LAK on r2SCAN geometries predicts that an O atom (bonded to 3 In and 1 Zn; 3.19 Å from the defect) at interstitial H (charge -1; as H on metal; nearest metals In at 1.8 Å, In at 2.3 Å, Ga at 3.2 Å, Zn at 3.5 Å and Ga at 3.5 Å) in low-density amorphous structure of InGaZnO<sub>4</sub> at 5.53 grams per cubic centimetre (remark: such values missed their lab check; a learned potential made the glass; usually not the lowest form at this charge) has a ¹⁷O quadrupole coupling C_Q (eQV_zz/h) of -1.70 MHz.